DFT results

With ωB97M-V/SMD//B3LYP-D4, we obtain for neutral Si–N hydrolysis of Si(OH)₃-NH₂ (Si3N4 cluster model) in water (+4 explicit H2O, pure H2O, associative) (remark: this method missed its lab check; ωB97M-V's Si-N barriers are far below those from measured etch rates) a Gibbs free energy of activation ΔG‡ at 25 °C for the greatest climb from the reactants or any previously reached minimum of 55.7 kJ/mol and a log10(k_Eyring/s⁻¹) per bond at 25 °C in pure water of 3.0.
With ωB97M-V/SMD//B3LYP-D4, we obtain for the Si–N bond-breaking reaction between OH⁻ and a cluster mimicking silicon nitride (Si(NH₂)₂(OH)-NHSiH₃) under aqueous conditions (no further explicit waters, etchant at 1 mol/L, associative path) (remark: this method missed its lab check; with so few waters the separated reactants lie too high, so the etchant seems too reactive; ωB97M-V's Si-N barriers are far below those from measured etch rates) a Gibbs free energy of activation ΔG‡ at 25 °C for the greatest climb from the reactants or any previously reached minimum of 70.1 kJ/mol, a log10 of the per-bond transition state theory rate in s⁻¹ at 25 °C in 1 M etchant of 0.5 and a log_10 of the per-bond second-order Eyring rate constant (M⁻¹ s⁻¹) at 25 °C in the dilute limit of 5.7.
With ωB97M-V/C-PCM//B3LYP-D4, we obtain for the aqueous cleavage of the B-O bond of B(OH)2-OSi(OH)3 (a cluster model of borosilicate glass) by HO2⁻ (keeping its O-O bond) (microsolvated by 3 extra waters, 1 mol/L etchant, associative route) (remark: this method missed its lab check) a Gibbs free energy of activation ΔG‡ at 25 °C for the greatest climb from the reactants or any previously reached minimum of 48.3 kJ/mol and a log10 of the per-bond transition state theory rate in s⁻¹ at 25 °C in 1 M etchant of 4.3.
Calculations on the oxidation of the Si–C bond in low-k OSG (modeled as a Si(OSiH₃)₃-CH₃ cluster) by H₂SO₅ in water (3 additional explicit water molecules, 1 M preassociated etchant, stepwise oxidation) with ωB97M-V/SMD//B3LYP-D4 (remark: this method missed its lab check; probably too high, as this functional overestimates saddles with a long O-O bond) yield a Gibbs free energy of activation ΔG‡ at 25 °C for the greatest climb from the reactants or any previously reached minimum of 173.3 kJ/mol and a log10 of the pseudo-first-order Eyring rate constant per bond in s⁻¹ at 25 °C and 1 mol/L preassociated etchant of -17.6.
Calculations on the reaction of HCl with the titanium silicate model compound Ti(OH)₃-OSi(OH)₃ to break the Ti–O bond under aqueous conditions (extra explicit H2O: 3, etchant: 1 mol/L, preassociated, pathway: metal binds incoming ligand first) with ωB97M-V/SMD//B3LYP-D4 (remark: this method missed its lab check; the metal has fewer neighbors than in many solids, so may react far more easily than its film; the metal may hold too few waters; ωB97M-V's barriers on metals are below measured ones; forms with a further bridge, which can be much lower, were left out) yield a Gibbs free energy of activation ΔG‡ at 25 °C for the greatest climb from the reactants or any previously reached minimum of 42.1 kJ/mol and a log10 of the pseudo-first-order Eyring rate constant per bond in s⁻¹ at 25 °C and 1 mol/L preassociated etchant of 5.4.
With ωB97M-V/SMD//B3LYP-D4, we obtain for the aqueous cleavage of the Si-O bond of Si(OH)2F-OSi(OH)3 (a cluster model of SiO2) by NH2OH (by its O) (3 further explicit waters, etchant at 1 mol/L, associative path) (remark: this method missed its lab check) a Gibbs free energy of activation ΔG‡ at 25 °C for the greatest climb from the reactants or any previously reached minimum of 70.3 kJ/mol, a log10 of the per-bond transition state theory rate in s⁻¹ at 25 °C in 1 M etchant of 0.5 and a log_10 of the per-bond second-order Eyring rate constant (M⁻¹ s⁻¹) at 25 °C in the dilute limit of 0.5.
With LC-ωPBE-D3(BJ)/SMD//B3LYP-D4, we obtain for the aqueous cleavage of the Zn-O bond of Zn(OH)(H2O)2-OSn(OH)3 (a cluster model of an oxide of In, Ga, Zn or Sn, such as IGZO or ITO) by H2O2 (keeping its O-O bond) (3 further explicit waters, etchant at 1 mol/L, an alternative to the lowest path found, a path on which the metal first binds the new group) (remark: this method missed its lab check; rough, as a constrained structure stands in for a saddle; the metal has fewer neighbors than in many solids, so may react far more easily than its film; the metal may hold too few waters; ωB97M-V's barriers on metals are below measured ones; forms with a further bridge, which can be much lower, were left out) a Gibbs free energy of activation ΔG‡ at 25 °C for the greatest climb from the reactants or any previously reached minimum of 28.8 kJ/mol.
Calculations on the Si–N bond-breaking reaction between H₂PO₄⁻ and a cluster mimicking silicon nitride (Si(NHSiH₃)₂(OH)-NHSiH₃) under aqueous conditions (3 additional explicit water molecules, 1 M etchant, associative mechanism, second alternative to the lowest pathway found) with ωB97M-V/SMD//B3LYP-D4 (remark: this method missed its lab check; ωB97M-V's Si-N barriers are far below those from measured etch rates) yield a Gibbs free energy of activation ΔG‡ at 25 °C for the greatest climb from the reactants or any previously reached minimum of 73.5 kJ/mol.
Calculations on the aqueous cleavage of the Ga-N bond of [Ga(OH)3-NH2]⁻ (a cluster model of GaN in an alkali) by F⁻ (3 additional explicit water molecules, 1 M etchant, pathway in which the metal first binds the incoming group) with LC-ωPBE-D3(BJ)/SMD//B3LYP-D4 (remark: this method missed its lab check; continuum solvation is poor at so high a charge; the metal has fewer neighbors than in many solids, so may react far more easily than its film; the metal may hold too few waters; ωB97M-V's barriers on metals are below measured ones) yield a Gibbs free energy of activation ΔG‡ at 25 °C for the greatest climb from the reactants or any previously reached minimum of 50.1 kJ/mol and a log10 of the per-bond transition state theory rate in s⁻¹ at 25 °C in 1 M etchant of 4.0.
With PBE0-D3(BJ)/SMD//B3LYP-D4, we obtain for Si nitride Si-N scission by H₃PO₄ (Si(NH₂)₂F-NHSiH₃ cluster, aqueous phase) (no further explicit waters, etchant at 1 mol/L, an alternative to the lowest path found, associative path) (remark: this method missed its lab check; ωB97M-V's Si-N barriers are far below those from measured etch rates) a Gibbs free energy of activation ΔG‡ at 25 °C for the greatest climb from the reactants or any previously reached minimum of 49.3 kJ/mol.
Calculations on Si nitride Si-N scission by HCl (Si(NH₂)₃-NHSiH₃ cluster, aqueous phase) (3 additional explicit water molecules, 1 M preassociated etchant, direct pathway without an adduct, not the lowest pathway found) with ωB97M-V/C-PCM//B3LYP-D4 (remark: this method missed its lab check; ωB97M-V's Si-N barriers are far below those from measured etch rates) yield a Gibbs free energy of activation ΔG‡ at 25 °C for the greatest climb from the reactants or any previously reached minimum of 146.1 kJ/mol.
Calculations on aqueous Si–Cl bond breaking by H2O with NH₃ as promoter in Si(SiH₃)₃–Cl (cluster model for Si following halogen-based etching) (microsolvated by 3 extra waters, 1 mol/L etchant, associative route) with PBE0-D3(BJ)/SMD//B3LYP-D4 (remark: this method missed its lab check; rough, as its top isn't a saddle) yield a Gibbs free energy of activation ΔG‡ at 25 °C for the greatest climb from the reactants or any previously reached minimum of 32.1 kJ/mol and a log10 of the per-bond transition state theory rate in s⁻¹ at 25 °C in 1 M etchant of 7.2.
Calculations on the aqueous Si(OH)₃-CH₂SiH₃ + HF reaction (Si-C cleavage, SiC or SiCO cluster model) (no further explicit waters, etchant at 1 mol/L, associative path) with r2SCAN-D4/SMD//B3LYP-D4 (remark: this method missed its lab check) yield a Gibbs free energy of activation ΔG‡ at 25 °C for the greatest climb from the reactants or any previously reached minimum of 138.9 kJ/mol and a log10 of the per-bond transition state theory rate in s⁻¹ at 25 °C in 1 M etchant of -11.5.
With LC-ωPBE-D3(BJ)/SMD//B3LYP-D4, we obtain for the cleavage of the Si–O bond in the Sn silicate model cluster Si(OH)₃-OSn(OH)₃ by aqueous HF in the presence of H₃O⁺ (3 additional explicit water molecules, 1 M preassociated etchant, associative pathway) (remark: this method missed its lab check; the metal has fewer neighbors than in many solids, so may react far more easily than its film; the metal may hold too few waters; forms with a further bridge, which can be much lower, were left out) a Gibbs free energy of activation ΔG‡ at 25 °C for the greatest climb from the reactants or any previously reached minimum of 46.5 kJ/mol and a log10 of the pseudo-first-order Eyring rate constant per bond in s⁻¹ at 25 °C and 1 mol/L preassociated etchant of 4.6.
With ωB97M-V/SMD//B3LYP-D4, we obtain for the aqueous-phase Si–O bond-breaking reaction between HF and Si(OH)F₂-OH (microsolvated by 3 extra waters, 1 mol/L etchant, associative route) (remark: this method missed its lab check) a Gibbs free energy of activation ΔG‡ at 25 °C for the greatest climb from the reactants or any previously reached minimum of 31.8 kJ/mol, a log10 of the per-bond transition state theory rate in s⁻¹ at 25 °C in 1 M etchant of 7.2 and a log_10 of the per-bond second-order Eyring rate constant (M⁻¹ s⁻¹) at 25 °C in the dilute limit of 7.2.
Calculations on the aqueous cleavage of the Si-Si bond of SiH2(SiH3)-SiH3 (a cluster model of silicon) by HF (3 further explicit waters, etchant at 1 mol/L, an alternative to the lowest path found, associative path) with ωB97M-V/SMD//B3LYP-D4 (remark: this method missed its lab check) yield a Gibbs free energy of activation ΔG‡ at 25 °C for the greatest climb from the reactants or any previously reached minimum of 105.3 kJ/mol.